* N_Si in PtSi(011) (Si termination, depth 3.1 Å), nitrogen atom shifts off its nominal site on relaxing, crystal axes b < a < c: RPBE on rescaled rev-vdW-DF2 geometries (remark: the same calculation in rev-vdW-DF2 missed its lab check on pure metals; a host atom moved far off its site; metastable, as the impurity lies lower away from the site; reference state: a whole plane shifted sideways, so it may depend on the slab's size) energy of segregation from the corresponding site 5.1 Å deep to this site (negative if favorable) -0.12 eV
* amorphous In-Ga-Zn oxide (In:Ga:Zn = 3:1:2), Zn atom (bonded to 4 O at 1.96 to 2.04 Å), defect-free, quenched sample 4: HSE06 on r2SCAN geometries (remark: such values missed their lab check; a learned potential made the glass) ⁶⁷Zn quadrupolar coupling constant C_Q 17.1 MHz
* dissociation of adsorbed CH₃CHO into CH₃CO* and H* on Si-terminated CoSi₂(111): rev-vdW-DF2 (remark: not checked against measurements) ΔE of reaction with adsorbates at infinite separation -0.21 eV
* gaseous AlMeBr, name: bromo(methyl)aluminium: ωB97X-D3(BJ) zero-point energy 0.989 eV, lowest harmonic vibrational frequency 89 cm-1, max. harmonic vib. freq. 3156 cm-1